Crystal, Symmetry, Case, Method, Remark, Result
"InGaZnO4 (amorphous, low density, 5.24 g/cm³)", -, "O atom (neighbours Ga at 1.85 Å (which has 4 O), Ga at 1.90 Å (5 O), In at 2.09 Å (3 O); 3.79 Å from the defect) at an O vacancy holding one H (charge -1; as H on metal; the missing O was bonded to 2 In and 2 Zn; nearest metals In at 1.5 Å, In at 2.1 Å, Zn at 2.5 Å, Zn at 2.6 Å and Ga at 3.9 Å)", r²SCAN ΔSCF, "not checked against measurements; a learned potential made the glass; metals trap two of the electrons, and in HSE06 such forms are almost never as stable as charge +1; without the cell's charged background, about 0.2 eV higher per unit of positive charge", "O 1s chemical shift in binding energy, referenced to the average of all O sites in the defect-free film -0.36 eV"
α-quartz SiO2, P3_221, "C–vacancy complex (C(Si)–V(O)), charge -2, atom: O with 1 C at 1.45 Å and 1 Si at 1.61 Å, 1.3 Å from the defect", r²SCAN ΔSCF, such values missed their lab check, O 1s core-level binding energy shift from the defect-free crystal -2.52 eV; initial-state term of ΔE_B(O 1s) (defective minus perfect crystal) -1.95 eV; ΔE_B(O 1s) due to final-state effects (vs. the pristine host) -0.57 eV